DFT results

B3LYP-D4/C-PCM with no outer waters run on [GaCl6]³⁻ in aqueous solution, octahedral, singlet finished: shortest bond length from Ga to Cl = 2.441 Å, longest bond length from Ga to Cl = 2.450 Å